DFT results

Calculations on SnGe₃O₈ (C2/m) with SevenNet-l3i5 (machine-learned potential) yield an E_f of -1.6 eV/atom. With LDA, we obtain for Sc4AlN5 (R-3m) (remark: doubtful: it includes the strain energy of another functional's geometry) an E_f of -2.4 eV/atom. With PET-OMAD-S (machine-learned potential), we obtain for Ti₄C₃N (Pm3̄m) an E_f of -1.2 eV/atom. Calculations on Ga₃PAsSb (P3m1) with PBE yield an E_f of -0.3 eV/atom.